1. surface reaction cyclo[C(CHCH)CCCHCHCH](ads) → cyclo[C(CHC)CCCHCHCH](ads) + H(ads) on Mo(321): rev-vdW-DF2 (remark: this method missed its lab check) intrinsic activation energy of the surface step, from the adsorbed reactant 0.44 eV
2. H2O2-induced oxidation in water of the Ge–Si linkage in a GeH3–SiH3 cluster representing SiGe, 3 further explicit waters, etchant at 1 mol/L, an alternative to the lowest path found, one-step oxidation: ωB97M-V/SMD//B3LYP-D4 (remark: this method missed its lab check; ωB97M-V's barriers for Ge and SiGe are far above those from measured etch rates) free energy of activation ΔG_act (25 °C, max. rise from reactants or any prior minimum) 140.1 kJ mol⁻¹
3. reaction Ru(EtCp)2* → Ru(EtCp)* + (EtCp)* on Ru/Si-terminated CsCl-type RuSi(110): optB88-vdW//rev-vdW-DF2 (remark: this method puts whole depositions too far uphill) reaction energy for separately adsorbed reactants and products -0.74 eV
4. (Mg, V)-codoped w-AlN with Mg on 16.7% and V on 8.33% of cation sites, stress-free, one quasi-random Al36Mg8V4N48 cell: r²SCAN+rVV10 average Z*_Born(Al) for directions perpendicular to c 2.63 e, average Born effective charge of Al along the c axis 2.76 e, average Z*_Born(Mg) for directions perpendicular to c 1.83 e, average Born effective charge of Mg along the c axis 2.06 e, average Z*_Born(V) for directions perpendicular to c 3.12 e, average Born effective charge of V along the c axis 3.53 e
5. monoclinic HfO2 (P21/c), Nb on Hf's site, net spin 0 μB at charge +1 and 1 μB at charge 0: DD-r²SCAN (remark: such values missed their lab check) structural relaxation energy of the q = +1 state from the atomic positions of the q = 0 state 0.95 eV, S (q = +1, from the q = 0 geometry) 15, accepting-mode phonon energy ħΩ for charge state +1, along the +1/0 configuration coordinate 56 meV, structural relaxation energy of the q = 0 state from the atomic positions of the q = +1 state 0.97 eV, S (q = 0, from the q = +1 geometry) 16, accepting-mode phonon energy ħΩ for charge state 0, along the +1/0 configuration coordinate 54 meV
6. tetragonal GeSi3 (P-4m2), iodine at the germanium position, an ordered alloy: HSE (remark: a charge may not be stable; this method missed its lab check) (+2/+1) charge transition level above the VBM 0.28 eV, (+2/+1) charge transition level below the CBM 0.64 eV
7. unsupported 8-cation-layer Hf0.5Zr0.5O2 (010) slab cleaved from the monoclinic P21/c phase, Hf and Zr in alternate planes, bare: HSE06 on r²SCAN+rVV10 geometries (remark: not checked against measurements; the k-mesh can miss a band edge) bulk-based electron affinity of the surface with the higher vacuum level 3.57 eV, bulk-referenced electron affinity (lower-vacuum-level side) 3.53 eV
8. CHNH2 adsorbed on Sc/Si-terminated ScSi(010) (axes c < a < b): optB88-vdW//rev-vdW-DF2 (remark: the same calculation in rev-vdW-DF2 missed its lab check) formation energy E_f with respect to gaseous CH4, NH3 and H2 1.33 eV
9. dissociation of adsorbed CHCC into CCC* and H* on Si-terminated TaSi2(10-12): optB88-vdW//rev-vdW-DF2 (remark: not checked against measurements; the surface itself rearranges) reaction energy for separately adsorbed reactants and products 0.32 eV
10. dissociation of adsorbed SiHCl3 into SiHCl2* and Cl* on Si-terminated NbSi2(10-12): harmonic transition-state theory on RPBE//rev-vdW-DF2 (remark: the path may rise further; only an estimate, as no saddle converged; the reactant is unbound in this method, so this means little) log10 k_fwd (s⁻¹) at 200 °C 9.3, log10 k_fwd (s⁻¹) at 300 °C 9.7, log10 k_fwd (s⁻¹) at 400 °C 10.1
11. Ge dangling bond backed by two Ge atoms and one Si atom near the interface of SiO2 on Si0.25Ge0.75(001) at its own lattice constant, 0.5 Å into the Si0.25Ge0.75 from interface 2, total charge +1, reaction: Ge-H + H in a bond of the channel → bare Ge + H2: HISS (remark: one path at one site in one model; the reactants have a lower arrangement; the same calculation in HSE06 missed its lab check) ΔE of the initial state vs. lone neutral DB, free H2 and one hole at E_VBM(Si0.25Ge0.75) -0.04 eV
12. tetragonal CaCoSi (P4/nmm), r2SCAN structure: HSE06 + Boltzmann transport with a constant mean free path (remark: the same calculation in r2SCAN missed its lab check; without dispersion, so weakly bound layers or chains may lie too far apart) ordinary RH at 295 K (H ∥ a, low-field limit, negative if electron-like) 3.69 ×10⁻¹⁰ m³/C, low-field ordinary RH (295 K, H ∥ c) 2.82 ×10⁻¹⁰ m³/C, direction-averaged initial slope dρ_H/dB of the ordinary Hall resistivity at 295 K (negative if electron-like) 3.40 ×10⁻¹⁰ m³/C
13. the reaction CH3OH* → CH3* + OH* on W(110): optB88-vdW//rev-vdW-DF2 (remark: the same calculation in rev-vdW-DF2 missed its lab check; a structure isn't fully relaxed) intrinsic activation energy of the surface step, from the adsorbed reactant 1.00 eV, apparent activation barrier, referenced to the gas-phase reactant 0.08 eV
14. gas-phase reaction [Be(OtBu)2]2 → 2 Be(OtBu)2: ωB97M-V//PBE0-D3(BJ) (remark: not checked against measurements) enthalpy change of dissociation at 298 K 229.8 kJ mol⁻¹, reaction free energy at 298 K and 1 bar 157 kJ mol⁻¹, reaction free energy at 500 K and 1 bar 107 kJ mol⁻¹, reaction free energy at 700 K and 1 bar 57 kJ mol⁻¹
15. near-interface oxygen vacancy in a-SiO2/a-InGaZnO4, 0.8 Å into the amorphous InGaZnO4 from interface 1: HSE (remark: one site in one model; one charge is only metastable; the glass itself may hold the carrier; a lower structure may be missing; this method missed its lab check) ε(+2/0) − E_VBM, a-InGaZnO4 3.19 eV
16. amorphous Si3N4 surface with 4.3 NH2 nm⁻² and 4.3 NH nm⁻², Mo(CO)6 adsorbed on a full inhibitor layer of CF3COOH (bound by CF3COOH + NH2* → C2O2F3* + NH3; 3.4 per nm²), 1.16 nm² cell, gas at 10 Pa: transition-state theory on HSE06-D3(BJ)//r²SCAN+rVV10 (remark: not checked against measurements; one patch of a glass that a learned potential made; the slab has a lower form; with estimated vibrations) log10 of the equilibrium fractional coverage by the intact molecule at 250 °C, ignoring reactions -8.7